First-principles data

crystal & space group & case & method & result \\
\hline
Bi$_{4}$MnS$_{7}$ & C2/m & (31$\bar{1}$) slab, terminated by S over Bi & r²SCAN & shift of the outer S atoms toward the vacuum, relative to the slab midplane -0.05 Å \\
K2Ir(NH3)Cl5 & Pnma, No. 62 & (100) facet, terminated by H over NH2 (out of NH2Cl), Cl (out of NH2Cl) and IrCl2 & r²SCAN & shift of the outer H atoms toward the vacuum, relative to the slab midplane 0.06 Å \\
HoRh & Pm-3m & (110) surface, ending in HoRh over HoRh & r²SCAN & shift of the outer Ho atoms toward the vacuum, relative to the slab midplane 0.06 Å; shift of the outer Rh atoms toward the vacuum, relative to the slab midplane -0.21 Å \\
HfRu$_{3}$Ga$_{2}$ & P$\bar{3}$m1 & (11$\bar{2}$0) slab, terminated by HfRu$_{3}$Ga$_{2}$ over HfRu$_{3}$Ga$_{2}$ & r²SCAN & shift of the outer Hf atoms toward the vacuum, relative to the slab midplane -0.01 Å; shift of the outer Ga atoms toward the vacuum, relative to the slab midplane 0.03 Å \\